DFT results

DFT-r2SCAN gives a neutral V_Sc center in Ca2Sc2Sb2P (I4/mmm, no. 139) (supercell size: 35 atoms, reference: pure elements) a ΔEf of 0.7 eV.

HISS+SOC gives the (010) surface of Sr2PdO4 (Pbam) (14.6 Å film) (remark: doubtful: it includes the strain energy of another functional's geometry) a surface energy of 1.6 J/m^2.

DFT-HSE06 gives a Na_Mg center in Mg2RuH4 (Cmcm, no. 63) (on 1 of 16 sublattice sites) a computed max. energy gap near EF of 1.304 eV and a computed E_LUMO − E_HOMO of 0.000 eV.

DFT-r2SCAN gives an Ag_Pt center (site 1 of 4) in Pt2Cu (P3m1, no. 156) (on 1 of 24 sublattice sites) a lattice parameter a of 5.452 angstrom, a unit cell dimension c of 6.648 angstrom, an average distance from the dopant site to its 12 nearest neighbors of 2.767 angstrom and a ΔV/V (per-atom volumes) of 0.281 %.

DFT-HSE06 predicts that Co4Pt5Zn(110) surface (P4/mmm, no. 123) (3.8 Å thick film) (remark: doubtful: the cells may be in different spin or electronic states, so their differences needn't come from the stated change) has a near-Fermi-level density of states (DOS, window half-width ≈ 0.2 eV) of 0.301 states/eV per atom, a near-EF spin polarization of -33.11 % and a max. atomic spin moment ms of 2.557 Bohr magnetons.

DFT-r2SCAN predicts that a neutral V_Ba center in Ba4ScBi3O12 (Im-3m, no. 229) (40-site supercell) (remark: doubtful: the cell's symmetry or starting geometry may have kept it from a lower structure) has a near-Fermi-level density of states (DOS, window half-width ≈ 0.4 eV) of 0.129 states/eV per atom.

HSE06+D3 predicts that a 2D sheet of Hf3TiS2Se6 (C2, no. 5) (N = 2 layers) has an EA of 5.2 eV.

DFT-PBEsol predicts that a neutral V_O center (site 5 of 5) in Fe2B2O5 (P-1, no. 2) (supercell size: 36 atoms, reference: pure elements) has a ΔEf of 5.4 eV.

DFT (LDA) predicts that a neutral V_N center (site 4 of 4) in Al2B5N7 (Cm, no. 8) (supercell size: 42 atoms, reference: pure elements) (remark: doubtful: it includes the strain energy of another functional's geometry) has a ΔEf of 8.2 eV.

DFT-HSE06 gives CaNiIn4(110) surface (Cmcm, no. 63) (12.7 Å thick film) a near-Fermi-level density of states (DOS, window half-width ≈ 0.2 eV) of 0.375 states/eV per atom.

DFT (LDA) predicts that SnGe(100) surface (P21, no. 4) (12.6-Å-thick slab passivated with hydrogen) has an ionization potential of 4.7 eV.

optB88-vdW gives Pd2Cu2Sn(100) surface (C2/m, no. 12) (12.6 Å thick film) a computed band gap of 0.0 eV.

DFT-PBEsol gives a Zr_Hf center (site 1 of 2) in Hf4C2AsTe (P-6m2, no. 187) (on 1 of 16 sublattice sites) a near-Fermi-level density of states (DOS, window half-width ≈ 0.4 eV) of 0.332 states/eV per atom.

DFT-PBEsol predicts that Tl2PdCl3Br (Amm2) has a computed max. energy gap near EF of 0.717 eV and a computed E_LUMO − E_HOMO of 0.686 eV.

PBEsol+D3(BJ) gives Zn2Ge2P3As (C2, no. 5) a conduction-band effective mass of 0.23 m_e.

DFT-HSE06 predicts that Zr2RhAu6(001) surface (C2/m, no. 12) (12.5 Å thick film) has a near-Fermi-level density of states (DOS, window half-width ≈ 0.2 eV) of 0.406 states/eV per atom.

HSE12+SOC predicts that the (010) surface of MgOsO4 (Cmmm) (16.2 Å film) (remark: doubtful: it includes the strain energy of another functional's geometry) has a surface energy of 0.7 J/m^2.

DFT-HSE06 gives BaSr2LaRuZnO8 (Amm2, no. 38) a net magnetic moment μ of 0.2 μ_B/atom.

DFT-HSE06 gives Y2Cu3Al2 (C2/m, no. 12) a computed band gap of 0.0 eV.

PBEsol+U predicts that half-Heusler GdPdBi has a net magnetic moment μ of 2.3 μ_B/atom.

DFT-r2SCAN gives a neutral Sn-on-Ag antisite (site 1 of 6) in Ag15InSn4 (P4/mmm) (40-atom cell, from the pure elements) (remark: doubtful) a ΔEf of 0.5 eV.

BEEF-vdW gives a (101) slab of BaPt4Al4 (~8 Å thick, indexed on the ordered crystal's axes, outermost Al replaced by Zn) a computed band gap of 0.0 eV.

DFT-r2SCAN gives MgPd2Cu(110) surface (Fm-3m, no. 225) (6.4 Å thick film) a computed band gap of 0.0 eV.

DFT-HSE06 predicts that a neutral V_Si center in Ge5Si2 (Imma, no. 74) (28-site supercell) has a computed E_LUMO − E_HOMO of 0.000 eV.